InBPAs in Pmm2 was studied in PET-MAD-S 1.6 (machine-learned potential), where its ΔE_f equals 0.02 eV atom⁻¹. Within GGA-PBEsol, Rh4ZnGe2 in P4/mmm is found to have a stiffness matrix element C33 of 351.5 GPa, a stiffness matrix element C44 of 78.27 GPa, an isotropic Poisson ratio (VRH) of 0.318, an aggregate compressional wave velocity V_P of 5.599 km/s, a transverse elastic wave velocity in the polycrystal of 2.895 km/s and a Debye temperature from elastic constants of 399.1 K. Within GGA-PBEsol, CdAlB4 in P6/mmm is found to have a DOS within ~0.2 eV of E_F of 0.155 states/eV per atom. Within PBEsol+D3, B1 indium(III) nitride (+3% uniaxial strain parallel to [110]) is found to have a calculated band gap of 0.00 eV. Experimentally, unstrained InN (wurtzite, P63mc) has a band gap of 0.7 eV (298 K, approximate). HgZn2SeTe2 in Imm2 (-0.5% uniaxial strain parallel to [010]) was studied in BEEF-vdW, where its volume equals 30.6 Å^3/atom. Y5In in P4/mmm was studied in HSE, where its DOS within ~0.4 eV of E_F equals 1.115 states/eV per atom. ordered In0.6Ga0.4N in R3m was studied in r²SCAN (remark: doubtful: the gap is so narrow that the bands may be inverted), where its average electron effective mass equals 0.05 m_0. Within rVV10, GeCl2 (germanium(II) chloride) in Pnma (remark: doubtful: it relaxed to a cell whose proportions differ from the given one's by over 8%) is found to have a ΔE_f of -0.89 eV atom⁻¹. Ni4Au in R-3m (at 2 GPa) was studied in LDA, where its DOS within ~0.2 eV of E_F equals 1.635 states/eV per atom, its spin polarisation near the Fermi level equals -75.63 % and its largest atomic spin magnetic moment equals 0.626 μB. Within r2SCAN+SOC, CdTa3B8 in P6/mmm is found to have a DOS within ~0.4 eV of E_F of 0.240 states/eV per atom. Within r²SCAN, TiNbC2 in R3m (at the lattice parameters of TiCrC2) is found to have a DOS within ~0.2 eV of E_F of 0.371 states/eV per atom and a mean Fermi velocity ⟨v_F⟩ of 3.863 10⁵ m/s. SrNi in P63/mmc (at the lattice parameters of BaNi) was studied in HSE, where its minimum optical phonon frequency ω_min at the Γ point (imaginary modes negative) equals 11.29 cm-1. Within r²SCAN, PbSn4Se5 in R-3m is found to have a ΔE_f of -0.46 eV atom⁻¹. Within HSE, ordered Hg0.75Zn0.25Se0.25S0.5Te0.25 in Cm is found to have a ΔE_f of -0.39 eV atom⁻¹. Within HISS, NbMo2C2 in R-3m is found to have a volume of 11.6 Å^3/atom. Within LDA, WTa2Pt in P4/mmm is found to have a ΔE_f of -0.29 eV atom⁻¹. LiPS in P21/m was studied in RPA@r2SCAN, where its ΔE_f equals -0.80 eV atom⁻¹. BaAsO3 in Fm-3m was studied in QSGW, where its calculated band gap equals 2.02 eV. LaNiSi in I41md was studied in HSE, where its volume equals 20.3 Å^3/atom. MgTiF6 in Fm-3m was studied in GGA-PBEsol, where its calculated band gap equals 4.72 eV. Ti2WNi in Fm-3m was studied in HSEsol+SOC, where its stiffness matrix element C44 equals 83.42 GPa, its isotropic Poisson ratio (VRH) equals 0.300, its aggregate compressional wave velocity V_P equals 5.680 km/s, its transverse elastic wave velocity in the polycrystal equals 3.037 km/s and its Debye temperature from elastic constants equals 418.0 K. Mg2V2O7 in P-1 (+1.6% uniaxial strain along [100]) was studied in GGA-PBEsol, where its energy relative to the unstrained structure equals 1.034 meV per atom and its σ_uniaxial (tensile > 0) equals 1.722 GPa. Within r²SCAN, ZnSiN2 in R-3m (+1.5% uniaxial strain along [0001]) is found to have a mean strain normal to the load axis of -0.193 %. Within r²SCAN, Ge2Si in I41/amd (+1% biaxial strain in the (110) plane) is found to have a strain perpendicular to the (110) plane of -0.698 %.